We ran mBJ on GaB2N2P (space group No. 8) and found that its hole effective mass mh* harmonically averaged over directions is 1.458 m_0.
When Ga4Al4P7As (space group P3m1) (+1% uniaxial strain along [0001], other dimensions held) is calculated with PBEsol, the hole effective mass mh* harmonically averaged over directions is 0.269 m_0, the strain energy is 1.038 meV per atom and the axial stress under uniaxial loading (tensile positive) is 1.731 GPa.
We ran PBE on Sc2TiGeO7 (space group No. 36) (remark: doubtful) and found that its hole effective mass mh* harmonically averaged over directions is 6.872 m_0.
We ran LDA+U on MgZn2O3 (space group No. 36) (+3% [010]/[100] shear strain) and found that its hole effective mass mh* harmonically averaged over directions is 0.910 m_0.